Task: estimate the r2SCAN meta-GGA result for Au$_{2}$Ag$_{6}$Pd$_{3}$ in P$\bar{1}$, no. 2.
Answer: occupation n_4d per Pd atom 9.5, band center ε_4d − E$_{F}$ of occupied Pd states -2.10 eV, occupation n_4d per Ag atom 9.9, band center ε_4d − E$_{F}$ of occupied Ag states -4.52 eV, occupation n_5d per Au atom 9.8 and band center ε_5d − E$_{F}$ of occupied Au states -4.27 eV

Q: What does r²SCAN+rVV10 give for Y$_{6}$GeSb$_{2}$Se$_{3}$ in C2/m, no. 12?
A: The occupation n_4d per Y atom is 2.0, the occupation n_4s per Ge atom is 1.3, the band center ε_4s − E$_{F}$ of occupied Ge states is -8.41 eV, the occupation n_4p per Ge atom is 3.3, the band center ε_4p − E$_{F}$ of occupied Ge states is -1.97 eV and the occupation n_5s per Sb atom is 1.5.

Q: What does r²SCAN+U give for NbCe$_{2}$KO$_{6}$ in C2/m, no. 12?
A: The occupation n_4d per Nb atom is 2.6, the centroid of the occupied Nb 4d PDOS (E$_{VBM}$ = 0) is -6.10 eV, the occupation n_2p per O atom is 4.8 and the centroid of the occupied O 2p PDOS (E$_{VBM}$ = 0) is -4.59 eV.

Task: estimate the r2SCAN meta-GGA result for pentacopper silicide in Cm, no. 8.
Answer: occupation n_3d per Cu atom 9.8, band center ε_3d − E$_{F}$ of occupied Cu states -3.42 eV, occupation n_3p per Si atom 3.3 and band center ε_3p − E$_{F}$ of occupied Si states -4.96 eV

Task: estimate the r²SCAN+U+rVV10 result for CrTl$_{2}$K$_{2}$Cl$_{6}$ in C2/m, no. 12.
Answer: occupation n_3p per K atom 6.0, centroid of the occupied K 3p PDOS (E$_{VBM}$ = 0) -13.33 eV, occupation n_6s per Tl atom 1.9, centroid of the occupied Tl 6s PDOS (E$_{VBM}$ = 0) -4.58 eV, occupation n_6p per Tl atom 0.8 and occupation n_3d per Cr atom 4.6

Q: What does r2SCAN meta-GGA give for CuMn$_{3}$Ca$_{2}$Ge$_{4}$ in P$\bar{4}$m2, no. 115?
A: The occupation n_4p per Ge atom is 3.6 and the band center ε_4p − E$_{F}$ of occupied Ge states is -3.00 eV.

Task: estimate the r2SCAN meta-GGA result for InLa$_{2}$LiS$_{5}$ in Cmc2$_{1}$, no. 36.
Answer: occupation n_3p per S atom 4.8 and centroid of the occupied S 3p PDOS (E$_{VBM}$ = 0) -1.94 eV

Q: What does r2SCAN meta-GGA give for Tl$_{3}$EuSr$_{2}$ in P4/mmm, no. 123?
A: The occupation n_5d per Eu atom is 1.5, the band center ε_5d − E$_{F}$ of occupied Eu states is -2.74 eV, the occupation n_4f per Eu atom is 6.9, the band center ε_4f − E$_{F}$ of occupied Eu states is -0.43 eV, the occupation n_6s per Tl atom is 1.6 and the band center ε_6s − E$_{F}$ of occupied Tl states is -6.56 eV.

Task: estimate the r2SCAN meta-GGA result for GaCo$_{2}$Y$_{2}$ in Cmmm, no. 65.
Answer: occupation n_4d per Y atom 2.1, band center ε_4d − E$_{F}$ of occupied Y states -2.06 eV, occupation n_3d per Co atom 7.8, band center ε_3d − E$_{F}$ of occupied Co states -2.21 eV, occupation n_4s per Ga atom 1.3 and band center ε_4s − E$_{F}$ of occupied Ga states -6.19 eV

Q: What does r2SCAN meta-GGA give for Ag2ZnAl2 in C2/c?
A: The occupation n_4d per Ag atom is 9.8, the band center ε_4d − E$_{F}$ of occupied Ag states is -5.91 eV, the occupation n_3d per Zn atom is 10, the band center ε_3d − E$_{F}$ of occupied Zn states is -8.12 eV, the occupation n_3p per Al atom is 2.7 and the band center ε_3p − E$_{F}$ of occupied Al states is -4.16 eV.

Q: What does r2SCAN meta-GGA give for SnAlLa in P$\bar{6}$m2, no. 187?
A: The occupation n_5s per Sn atom is 1.2, the band center ε_5s − E$_{F}$ of occupied Sn states is -8.46 eV, the occupation n_5p per Sn atom is 2.8 and the band center ε_5p − E$_{F}$ of occupied Sn states is -3.06 eV.

Q: What does r²SCAN+U give for K$_{2}$Sr$_{3}$Mn$_{2}$P$_{6}$O$_{21}$ in P2$_{1}$, no. 4?
A: The occupation n_2p per O atom is 5.1 and the centroid of the occupied O 2p PDOS (E$_{VBM}$ = 0) is -3.69 eV.

Task: estimate the r²SCAN+rVV10 result for MnRbTe$_{2}$ in I$\bar{4}$m2, no. 119.
Answer: occupation n_5p per Te atom 4.9 and band center ε_5p − E$_{F}$ of occupied Te states -1.86 eV

Q: What does r²SCAN+rVV10 give for InLaBr in R$\bar{3}$m, no. 166?
A: The occupation n_5p per In atom is 2.2, the centroid of the occupied In 5p PDOS (E$_{VBM}$ = 0) is -2.15 eV, the occupation n_4p per Br atom is 5.3 and the centroid of the occupied Br 4p PDOS (E$_{VBM}$ = 0) is -4.82 eV.

Task: estimate the r²SCAN+rVV10 result for ULa$_{2}$K$_{2}$Se$_{6}$ in C2/m, no. 12.
Answer: occupation n_3p per K atom 6.0, centroid of the occupied K 3p PDOS (E$_{VBM}$ = 0) -13.74 eV, occupation n_5d per La atom 1.7, occupation n_4f per La atom 0.2, centroid of the occupied La 4f PDOS (E$_{VBM}$ = 0) -1.55 eV and occupation n_6d per U atom 2.3

Q: What does r2SCAN meta-GGA give for Sr2Pt4GaSb3 in P-4m2?
A: The occupation n_5d per Pt atom is 9.2, the band center ε_5d − E$_{F}$ of occupied Pt states is -3.60 eV, the occupation n_4s per Ga atom is 1.4, the band center ε_4s − E$_{F}$ of occupied Ga states is -6.51 eV, the occupation n_4p per Ga atom is 2.3 and the band center ε_4p − E$_{F}$ of occupied Ga states is -3.23 eV.

Task: estimate the r2SCAN meta-GGA result for Al$_{5}$RhLa in P4/mmm, no. 123.
Answer: occupation n_3p per Al atom 1.9 and band center ε_3p − E$_{F}$ of occupied Al states -3.16 eV

Task: estimate the r²SCAN+rVV10 result for In$_{2}$Ba$_{7}$SbN$_{2}$ in Cmmm, no. 65.
Answer: occupation n_5s per Sb atom 1.8, band center ε_5s − E$_{F}$ of occupied Sb states -8.71 eV, occupation n_5p per Sb atom 4.8, band center ε_5p − E$_{F}$ of occupied Sb states -1.96 eV, occupation n_2p per N atom 4.8 and band center ε_2p − E$_{F}$ of occupied N states -1.50 eV

Q: What does r²SCAN+rVV10 give for Mn3RhTe8 in R-3m?
A: The occupation n_5p per Te atom is 4.3 and the band center ε_5p − E$_{F}$ of occupied Te states is -2.94 eV.

Task: estimate the r2SCAN meta-GGA result for Ga$_{3}$Zn$_{9}$Mo$_{2}$ in P$\bar{3}$m1, no. 164.
Answer: occupation n_4d per Mo atom 6.2, band center ε_4d − E$_{F}$ of occupied Mo states -2.38 eV, occupation n_3d per Zn atom 10, band center ε_3d − E$_{F}$ of occupied Zn states -7.76 eV, occupation n_4s per Ga atom 1.2 and band center ε_4s − E$_{F}$ of occupied Ga states -7.01 eV

Q: What does r2SCAN meta-GGA give for Sn$_{5}$SrBa$_{4}$O$_{15}$ in R$\bar{3}$m, no. 166?
A: The occupation n_2p per O atom is 5.2 and the centroid of the occupied O 2p PDOS (E$_{VBM}$ = 0) is -1.74 eV.

Task: estimate the r2SCAN meta-GGA result for IrCa$_{3}$O$_{6}$ in P2$_{1}$/c, no. 14.
Answer: occupation n_5d per Ir atom 6.0, centroid of the occupied Ir 5d PDOS (E$_{VBM}$ = 0) -5.09 eV, occupation n_2p per O atom 5.1 and centroid of the occupied O 2p PDOS (E$_{VBM}$ = 0) -2.64 eV

Task: estimate the r2SCAN meta-GGA result for AuYSi in P$\bar{6}$m2, no. 187.
Answer: occupation n_4d per Y atom 2.0, band center ε_4d − E$_{F}$ of occupied Y states -2.53 eV, occupation n_5d per Au atom 9.5, band center ε_5d − E$_{F}$ of occupied Au states -5.61 eV, occupation n_3p per Si atom 3.3 and band center ε_3p − E$_{F}$ of occupied Si states -2.89 eV

Task: estimate the r2SCAN meta-GGA result for AlAg$_{2}$CuY$_{4}$ in R$\bar{3}$m, no. 166.
Answer: occupation n_3p per Al atom 2.6 and band center ε_3p − E$_{F}$ of occupied Al states -1.84 eV